Calculated properties

r²SCAN run on Σ33 (225)[1-10] symmetric tilt grain boundary in bcc Ta (remark: this method missed its lab check; may depend on the cell's size) finished: grain boundary energy = 1.021 J/m², excess volume per area = 0.21 Å
r2SCAN+rVV10 run on antipolar orthorhombic (Pbca) HfO2 with Ca on 3.12% of the cation sites and compensating vacancies on 1.56% of the O sites, clamped to the polar phase's (111) plane at +2% biaxial strain, in its own lowest orientation, one quasi-random Hf31CaO63 cell (remark: not checked against measurements) finished: energy relative to the polar Pca21 film = -6.9 meV per formula unit
RPBE//rev-vdW-DF2 run on SiH3SiH2 adsorbed on Ru(0001) with an O precoverage of 5.9 nm⁻², cell cross-section 1.02 nm^2 (remark: the same calculation in rev-vdW-DF2 missed its lab check on clean surfaces; an adsorbate has partly split; an adsorbed state may be short-lived) finished: change in adsorption energy from the clean surface (positive if weaker) = 1.16 eV
transition-state theory on optB88-vdW//r2SCAN+rVV10 run on clean copper (111) surface, reaction Mo(CO)6 → Mo(CO)5* + CO*, 0.88 nm² periodic slab, gas held at 10 Pa (remark: r2SCAN+rVV10 missed its lab check on sticking probabilities; no saddle was found) finished: log10 of the forward rate per site in s⁻¹, ignoring the reverse reaction (250 °C) = 4.2
ωB97M-V/SMD//B3LYP-D4 with 12 explicit outer waters plus a DLPNO-CCSD(T) correction found without them run on formation of [In(C2H3N3)(H2O)5]³⁺ from [In(H2O)6]³⁺ and C2H3N3 in water with loss of H2O, ligand, in any protonation state: 1,2,4-triazole (remark: the same calculation in ωB97M-V/SMD missed its lab check; the method's mean absolute error on like measurements is 2.3 log units; a structure keeps a stray imaginary mode) finished: log10 of the binding constant at 25 °C = 2.3
HSE06 on r2SCAN+rVV10 geometries run on free-standing (100) slab of antipolar orthorhombic (Pbca) HfO2 with 7 cation layers, orientation given in the axes of a 10.0 × 5.2 × 5.0 Å cell, both faces clean (remark: this method missed its lab check; the k-mesh can miss a band edge) finished: ionisation energy (from the bulk band edge, face with the higher vacuum level) = 8.70 eV, ionisation energy (from the bulk band edge, face with the lower vacuum level) = 8.46 eV
scalar-relativistic PBE0 run on single gas-phase pair of neutral Xe and W atoms, lowest-energy state found, with respect to the isolated atoms (remark: not checked against measurements; lacks spin-orbit coupling, which matters here) finished: interaction energy (3.25 Å apart) = 0.026 eV
ωB97M(2)//PBE0-D3(BJ) run on gas-phase reaction Ti(OMe)3(OEt) → Ti(OH)(OMe)3 + C2H4 (remark: not checked against measurements) finished: activation enthalpy at 298 K (one step) = 263.3 kJ/mol